First-principles data

Task: estimate the DFT-PBEsol result for TaPdS2 (space group #166).
Answer: phonon-limited resistivity at 300 K 39.5 μΩ cm

Q: What does DFT-PBEsol give for Ti4PdAg3 (space group #123)?
A: The phonon-limited resistivity at 300 K is 30.0 μΩ cm.

Q: What does DFT (r2SCAN) give for SnCu (space group #63)?
A: The phonon-limited resistivity at 300 K is 8.2 μΩ cm.

Task: estimate the DFT-PBEsol result for Nb2HfC3 (space group #71) (in the Nb2TiC3 lattice).
Answer: phonon-limited resistivity at 300 K 13.7 μΩ cm

Q: What does DFT (r2SCAN) give for Ti2PdSi2 (space group #127) (remark: doubtful)?
A: The phonon-limited resistivity at 300 K is 59.8 μΩ cm.

Q: What does DFT-PBEsol give for Ba2ScO4 (space group I4/mmm) (remark: doubtful)?
A: The phonon-limited resistivity at 300 K is 69.8 μΩ cm.

Q: What does DFT (r2SCAN) give for TaPt2 (space group Cmcm)?
A: The phonon-limited resistivity at 300 K is 22.8 μΩ cm.

Task: estimate the DFT-PBEsol result for VAl (space group #8).
Answer: phonon-limited resistivity at 300 K 84.1 μΩ cm

Q: What does DFT-PBEsol give for Mg3Pt2ZnGa3 (space group P-62m)?
A: The phonon-limited resistivity at 300 K is 12.2 μΩ cm.

Task: estimate the DFT-PBEsol result for SrCu2Cd (space group R-3m).
Answer: phonon-limited resistivity at 300 K 9.9 μΩ cm

Q: What does DFT-PBEsol give for TaNi6Cu (space group P-6m2)?
A: The phonon-limited resistivity at 300 K is 25.3 μΩ cm.

Task: estimate the DFT-PBEsol result for Sc2HfO (space group P63/mmc).
Answer: phonon-limited resistivity at 300 K 57.1 μΩ cm

Q: What does DFT-PBEsol give for Ta2AlC MAX phase (space group #194)?
A: The phonon-limited resistivity at 300 K is 13.3 μΩ cm.
Experimentally, it has a resistivity of 25.6 μΩ cm (ceramic).

Task: estimate the DFT-PBEsol result for HfNiCuIn (space group #216).
Answer: phonon-limited resistivity at 300 K 22.8 μΩ cm

Task: estimate the DFT (r2SCAN) result for RhAu2Zn3 (space group #123).
Answer: phonon-limited resistivity at 300 K 8.9 μΩ cm

Q: What does DFT (r2SCAN) give for TaNbRu4Rh2 (space group #123)?
A: The phonon-limited resistivity at 300 K is 13.6 μΩ cm.

Q: What does DFT-PBEsol give for V2TaSi2 (space group #127) (remark: doubtful)?
A: The phonon-limited resistivity at 300 K is 88.0 μΩ cm.

Q: What does DFT-PBEsol give for Ta2W7 (space group P-3m1)?
A: The phonon-limited resistivity at 300 K is 4.8 μΩ cm.

Q: What does DFT (r2SCAN) give for Y2Ga3Al3 (space group Pmmm)?
A: The phonon-limited resistivity at 300 K is 14.5 μΩ cm.

Q: What does DFT (r2SCAN) give for Si2CGe (space group #156) (+2.4% (0001) biaxial strain, out-of-plane dimension fixed) (remark: doubtful)?
A: The phonon-limited resistivity at 300 K is 102.0 μΩ cm.

Task: estimate the DFT-PBEsol result for palladium (Pd) (+1.2% [110] uniaxial strain).
Answer: phonon-limited resistivity at 300 K 8.1 μΩ cm
As measured, unstrained Pd (Fm-3m) has a resistivity of 10.8 μΩ cm (293 K).

Task: estimate the DFT-PBEsol result for Sc4ZrO4 (space group #87) (in the Sc4ZrN4 lattice).
Answer: phonon-limited resistivity at 300 K 47.0 μΩ cm

Task: estimate the DFT (r2SCAN) result for TiZn2Ga (space group #123).
Answer: phonon-limited resistivity at 300 K 10.6 μΩ cm

Q: What does DFT (r2SCAN) give for Ba4AsP (space group #123)?
A: The phonon-limited resistivity at 300 K is 61.4 μΩ cm.

Q: What does DFT-PBEsol give for Zr4InB2Se (space group #187)?
A: The phonon-limited resistivity at 300 K is 45.6 μΩ cm.

Q: What does DFT-PBEsol give for BaScCu2Si2 (space group #164)?
A: The phonon-limited resistivity at 300 K is 31.1 μΩ cm.

Q: What does DFT (r2SCAN) give for Hf4AuSnN2 (space group #187)?
A: The phonon-limited resistivity at 300 K is 47.2 μΩ cm.

Task: estimate the DFT-PBEsol result for Ni6In2C (space group #225).
Answer: phonon-limited resistivity at 300 K 17.9 μΩ cm

Q: What does DFT-PBEsol give for La3LuS4 (space group #65)?
A: The phonon-limited resistivity at 300 K is 19.0 μΩ cm.

Task: estimate the DFT (r2SCAN) result for FeB-type HfSi (space group Pnma).
Answer: phonon-limited resistivity at 300 K 18.2 μΩ cm

Task: estimate the DFT-PBEsol result for Ti2PtAl3 (space group #65).
Answer: phonon-limited resistivity at 300 K 25.8 μΩ cm

Q: What does DFT-PBEsol give for ZrAgIn2 (space group P4/mmm)?
A: The phonon-limited resistivity at 300 K is 14.6 μΩ cm.